r²SCAN-D4//ωB97X-D3(BJ) run on gas-phase complex formed between NbCl5 and HN(CH3)2 before protolysis releases HCl and leaves Nb(N(CH3)2)Cl4, singlet (remark: not checked against measurements) finished: H(298 K) − ΣH(free reactants, 298 K) = -113.3 kJ/mol
DFT-HSE06 run on β-Ga2O3 in C2/m, Sr-for-Ga substitution, on the 4i site with 6 O neighbours at a mean 2.00 Å (remark: a lower state may be missing; the carriers may be the host's own; a charge may not be stable; a further charge may be stable; not checked against measurements) finished: maximum stable charge state, q_max = 1 e
ωB97M-V//ωB97X-D3(BJ) run on the gas-phase dissociation GeH2(SiH3)⁻ → GeH2 + SiH3⁻ (remark: not checked against measurements) finished: D(0 K) = 2.57 eV
r²SCAN-D4//ωB97X-D3(BJ) run on the gas-phase dissociative ionization e⁻ + SiBr(OMe)3 → SiBr(OMe)2 + OCH3⁺ (rearranged) + 2 e⁻ (remark: not checked against measurements) finished: Eth (thermochemical, 0 K) = 12.26 eV
r²SCAN+rVV10 on rescaled rev-vdW-DF2 geometries run on Cl in place of one Si atom in the top plane of the Si-terminated hexagonal MoSi2(10-11) surface, Cl relaxes off the site (remark: the same calculation in rev-vdW-DF2 missed its lab check on pure metals; metastable, as the impurity lies lower away from the site) finished: formation energy of substitutional Cl on the Si site relative to HCl(g) − 1/2 H2(g) and Si(s) = -0.32 eV, segregation energy relative to the equivalent site 4.5 Å below the surface (negative if this site is favored) = -4.82 eV
DFT-r2SCAN run on Si in Fd-3m, in shear on (001) along [100], other stresses relaxed (remark: past the first instability in r2SCAN) finished: lowest Christoffel eigenvalue ρv² over all propagation directions at 24.5% shear strain = -2.2 GPa
r²SCAN-D4/SMD//B3LYP-D4 run on the aqueous cleavage of the Si-C bond of Si(CH3)3-CH3 (a cluster model of a low-k organosilicate) by water, 3 further explicit waters, in pure water, dissociative path (remark: this method missed its lab check) finished: Gibbs free energy barrier at 25 °C (largest rise from the reactants or any preceding minimum) = 202.7 kJ/mol, base-10 logarithm of the per-bond Eyring rate (s⁻¹) in neat water at 25 °C = -22.7
optB88-vdW//rev-vdW-DF2 run on the reaction COH* → CO* + H* on Ni-terminated δ-Ni2Si(100) (axes b < a < c) (remark: the same calculation in rev-vdW-DF2 missed its lab check) finished: forward activation barrier from the adsorbed reactant = 0.53 eV
dielectric-dependent r²SCAN hybrid on r²SCAN geometries run on SiC in F-43m, perfect screw dislocation, Burgers vector 1/2⟨110⟩, line along ⟨110⟩, lowest core structure found, dipole array with cores 15 Å apart (remark: the same calculation in HSE06 missed its lab check) finished: highest occupied electronic state referenced to the bulk valence band edge (bulk Eg = 2.6 eV) = 0.45 eV, lowest empty electronic level referenced to the bulk Ev (Eg,bulk = 2.6 eV) = 2.69 eV
r²SCAN+rVV10 run on a-HfO2 slab with 6.7 surface OH per nm², reaction O-H* + Hf(NMe2)4 → O-Hf(NMe2)3* + HNMe2 (Hf(NMe2)4 = tetrakis(dimethylamido)hafnium) at a full inhibitor layer of aniline (bound by aniline + OH* → C6H6N* + H2O; 4.2 per nm²), 1.19 nm² cell (remark: a surface atom is drawn up, over an unknown barrier; an unconfirmed saddle; one patch of a glass that a learned potential made) finished: QTAIM charge of the reacting O atom at the transition state = -1.29 e, QTAIM charge of the reacting H atom at the transition state = 0.58 e, QTAIM charge of the reacting Hf atom at the transition state = 2.45 e, QTAIM charge of the reacting N atom at the transition state = -1.25 e
PBE0-D3(BJ)/SMD//B3LYP-D4 with 12 explicit outer waters run on aqueous half-reaction [Co(HO2)(H2O)5]²⁺ + e⁻ ⇌ [Co(HO2)(H2O)5]⁺, ligand, in any protonation state: peroxide (remark: the method's mean absolute error on like measurements is 0.19 V; a ligand is largely a radical, so the oxidation state is only formal) finished: E° vs SHE = 1.09 V
rev-vdW-DF2 run on CH3CHO adsorbed on the Ni/Si-terminated NiSi(111) surface finished: shortest C–Si bond length between adsorbate and surface = 1.96 Å, shortest O–Si bond length between adsorbate and surface = 1.69 Å, maximum C–H bond distance in the adsorbate = 1.11 Å, r(C–C) within the adsorbate = 1.52 Å, d_C–O of the adsorbed species = 1.43 Å
DFT-HSE06 run on B19 MoIr in Pmma, r2SCAN structure, axes b < a < c finished: product of bulk resistivity and electron mean free path for current along a, with constant mean free path = 6.59 ×10⁻¹⁶ Ω m², b-axis ρ₀λ figure of merit in the constant-mean-free-path approximation = 6.15 ×10⁻¹⁶ Ω m², resistivity–mean free path product for transport along c, constant-λ approximation = 8.61 ×10⁻¹⁶ Ω m², resistivity-mean free path product ρλ in the constant-λ approximation (from the orientationally averaged conductivity) = 6.97 ×10⁻¹⁶ Ω m²
r²SCAN + SOC run on Ni2In3 intermetallic in P-3m1, r2SCAN structure finished: Sharvin conductance per unit area through the (0001) plane = 0.424 ×10¹⁵ S/m², Sharvin conductance per unit area through the (10-10) plane = 0.550 ×10¹⁵ S/m², Sharvin conductance per unit area through the (11-20) plane = 0.538 ×10¹⁵ S/m², Sharvin conductance per unit area through the (10-11) plane = 0.521 ×10¹⁵ S/m²
optB88-vdW on rev-vdW-DF2 geometries run on clean monoclinic WO3(001), ordered monolayer of the carboxylic acid C3H6O2 (R-COOH → RCOO* + H*, R = ethyl, H* on a surface anion) (remark: this kind of calculation missed its lab check; at one density or more, protons moved, so the layer isn't quite the equation's product) finished: molecular surface concentration (1.84 or 3.69, whichever has the lower energy per molecule) = 3.69 molecules/nm²
DFT-r2SCAN run on amorphous InGaZnO4, 13 O atoms (those within 4 Å of the defect) at an O vacancy holding one H (charge +1; as H on metal; the missing O was bonded to 1 In, 1 Ga and 1 Zn; nearest metals Zn at 1.9 Å, Ga at 2.0 Å, In at 2.2 Å, Ga at 2.6 Å and Ga at 2.9 Å) (remark: not checked against measurements; a learned potential made the glass; without the cell's charged background, about 0.2 eV higher per unit of positive charge) finished: average defect-induced change in the initial-state O 1s binding energy of the same atoms = 0.11 eV
ωB97X-D3(BJ) run on gas-phase proton-transfer reaction Al(CH3)2Cl + H2O2 → Al(CH3)2(OOH) + HCl finished: Al–Cl interatomic distance for the bond that reacts in the first reactant = 2.11 Å, BO_Mayer(Al–Cl) of the reacting bond in reactant 1 = 1.14, Hirshfeld partial charge on the Al atom of the first reactant = 0.58 e, length of the reacting H–O bond in the second reactant = 0.97 Å, BO_Mayer(H–O) of the reacting bond in reactant 2 = 0.98
DFT-PBEsol run on S segregated at the Σ9 (221)[1-10] symmetric tilt grain boundary in fcc Rh, one solute atom per 0.87 nm² (remark: the same calculation in r2SCAN missed its lab check) finished: E_seg at the most favorable segregation site, relative to a substitutional site in bulk Rh (negative if bound) = -1.69 eV
r²SCAN+rVV10 on rescaled PBEsol geometries run on Cu in Fm-3m, atomic oxygen adsorbed on the (100) surface, unreconstructed, with the step along [011], on the vicinal (9 -1 1) surface with terraces 11.4 Å wide, one O per 7.6 Å of step, with O at the step, bonded to 2 Cu of the step's edge and 2 Cu of the terrace (remark: not checked against measurements; sensitive to the k-mesh) finished: relative energy ΔE with respect to the most favorable terrace site = 0.00 eV
ωB97X-D3(BJ) run on gas-phase reaction HF + Si(O)(OSiH3)2 → SiF(OH)(OSiH3)2, second reactant: a molecular model of a silanone, which is an Si=O; surface modeled: silica finished: ΔSr(T = 298 K, P = 1 bar) = -125.6 J/(mol K), ZPE contribution to the enthalpy of reaction = 11.1 kJ/mol
r²SCAN on r²SCAN+rVV10 geometries run on hydrogenated a-SiCN containing 39 atom % H (Si36N22C28H54 supercell), reaction Si-CH3 + HCl → Si-Cl + CH4 of one molecule with one Si-CH3 bond, at one 1.87 Å bond picked for a low transition state and for a low product, with the attacked Si bonded to 2 N and 2 C, and the leaving C to 3 H and 1 Si at angles of 110°, 111° and 113° to the bond (remark: barely checked against measurements; the glass is a bond-switching model; probably about 0.2 eV too low, to judge by coupled cluster on molecules; the highest of 2 saddles) finished: transition-state energy relative to the gas-phase molecule and pristine glass = 1.08 eV, ETS − E(lowest state of the molecule beside the bond) = 0.72 eV
rev-vdW-DF2 on r²SCAN+rVV10 geometries run on a-Si4O5N2, reaction Si-N + H2O → Si-OH + H-N of one molecule with one Si-N bond, at one 1.73 Å bond picked as typical, with the attacked Si bonded to 2 O and 2 N, and the leaving N to 3 Si at angles of 131° and 131° to the bond (remark: not checked against measurements; a learned potential made the glass) finished: pre-reactive complex energy relative to the separated reactants (free molecule and empty glass) = -0.56 eV
PBEsol (partly with r²SCAN force constants) + T-matrix and Boltzmann transport run on zinc-blende CdTe in F-43m, Zn-for-Cd substitution, neutral, 1e20 defects/cm³ (remark: the same calculation in r2SCAN missed its lab check; a lower structure may have been missed; this charge state may not be the stable one) finished: avg. phonon-defect scattering rate (ΔM only, f = 0.5 THz) = 0.035 ns⁻¹, avg. phonon-defect scattering rate (ΔM only, f = 1 THz) = 2.8 ns⁻¹, avg. phonon-defect scattering rate (ΔM only, f = 1.5 THz) = 13 ns⁻¹
HSE06-D3(BJ)//r²SCAN+rVV10 run on (111) CaF2, ligand transfer F* + Al(CH3)3 → CH3* + AlF(CH3)2, which hands CH3 to a top Ca atom (originally bonded to 7 F), 1.52 nm² cell (remark: r2SCAN+rVV10 missed its lab check on barriers; no saddle was found; the barrier may be largely the molecule's release from another site; the ligand ends on another atom) finished: activation barrier relative to the adsorbed state = 2.70 eV